formula & space group & case & functional & remark & result \\
\hline
hexagonal Ta$_5$N$_6$ & P6$_3$/mcm & Pt in an interstitial position (Pt$_{\mathrm{i}}$) & RPBE on r2SCAN geometries & not checked against measurements & Pt defect formation energy (reference: elemental bulk Pt) 5.30 eV \\
interstitial Li in amorphous Ni$_{50}$Ta$_{50}$ & - & relaxed from the largest voids, mean over sites & RPBE on r2SCAN geometries & not checked against measurements; a learned potential made the glass & formation energy in the Li-rich limit (bulk Li reference) 1.10 eV; dissolution energy at the saddle point of the lowest-barrier hop, relative to bulk Li 2.21 eV \\
a-SiOₓ with x = 1.75 and one extra Mo atom & - & charge +1, Fermi level at mid-gap, mean over cells' lowest sites & HSE06 on r2SCAN geometries & not checked against measurements; the glass is a bond-switching model & E$_{sol}$ (ref. free Mo atom) -0.66 eV \\
cubic Au (gold) & Fm$\bar{3}$m & substitutional Si (Si$_{\mathrm{Au}}$) & RPBE on r2SCAN geometries & not checked against measurements & Si defect formation energy (reference: elemental bulk Si) 0.81 eV \\
cubic W (tungsten) & Pm$\bar{3}$n & substitutional Ca (Ca$_{\mathrm{W}}$), the lowest of the inequivalent sites & PBEsol on r2SCAN geometries & not checked against measurements & Ca defect formation energy (reference: elemental bulk Ca) 3.68 eV \\
orthorhombic MoN (molybdenum mononitride) & Pnma & Ge on the Mo site (Ge$_{\mathrm{Mo}}$) & PBEsol on r2SCAN geometries & not checked against measurements; the perfect host can distort, which makes this less sure & defect formation energy of dissolved Ge, chemical potentials fixed by bulk Ge and bulk Mo 3.40 eV \\
cubic ZrC (zirconium carbide) & Fm$\bar{3}$m & Au in an interstitial position (Au$_{\mathrm{i}}$) & r²SCAN & not checked against measurements; it pushes an atom of C off its site & Au defect formation energy (reference: elemental bulk Au) 6.50 eV \\
orthorhombic ZrSi$_2$ (zirconium disilicide) & Cmcm & vanadium in an interstitial position & PBEsol on r2SCAN geometries & not checked against measurements & V defect formation energy (reference: elemental bulk V) 0.99 eV \\
MoP & P-6m2 & Re on Mo's site & r²SCAN & not checked against measurements & defect formation energy of dissolved Re, chemical potentials fixed by bulk Re and bulk Mo 0.82 eV \\
interstitial Ni atom in borosilicate glass with a B:Si ratio of 4:15 & - & charge 0, mean over cells' lowest sites & r²SCAN & not checked against measurements; the glass is a bond-switching model & formation energy in the Ni-rich limit (bulk Ni reference) 3.22 eV; E$_{sol}$ (ref. free Ni atom) -1.37 eV \\
interstitial Be in amorphous Ni$_{55}$W$_{45}$ & - & relaxed from the largest voids, mean over sites & PBEsol on r2SCAN geometries & not checked against measurements; a learned potential made the glass & formation energy in the Be-rich limit (bulk Be reference) -0.49 eV; dissolution energy at the saddle point of the lowest-barrier hop, relative to bulk Be 0.77 eV \\
cubic Al (aluminum) & Fm$\bar{3}$m & S in an interstitial position (S$_{\mathrm{i}}$), most stable site, S next to 4 Al, S taken from S2 gas & PBEsol on rescaled r2SCAN geometries & not checked against measurements & heat of solution without zero-point correction 0.81 eV; energy of solution corrected for zero-point vibrations using r2SCAN frequencies 0.85 eV \\
Ta2N & P-31m & interstitial Zn & RPBE on r2SCAN geometries & not checked against measurements; it pushes an atom of N off its site & Zn defect formation energy (reference: elemental bulk Zn) 5.55 eV \\
interstitial Al in amorphous NbN & - & relaxed from the largest voids, mean over sites & RPBE on r2SCAN geometries & not checked against measurements; a learned potential made the glass; an estimate, as the glass settled further at some sites; the glass settled further at some sites & formation energy in the Al-rich limit (bulk Al reference) 0.14 eV \\
cubic Ni$_3$Si (trinickel silicide) & Pm$\bar{3}$m & Zn on the Ni site (Zn$_{\mathrm{Ni}}$) & PBEsol on r2SCAN geometries & not checked against measurements & defect formation energy of dissolved Zn, chemical potentials fixed by bulk Zn and bulk Ni 0.38 eV \\
hexagonal Ti$_5$Si$_3$ (pentatitanium trisilicide) & P6$_3$/mcm & Cr on the Ti site (Cr$_{\mathrm{Ti}}$), the lowest of the inequivalent sites & RPBE on r2SCAN geometries & not checked against measurements & defect formation energy of dissolved Cr, chemical potentials fixed by bulk Cr and bulk Ti 0.48 eV \\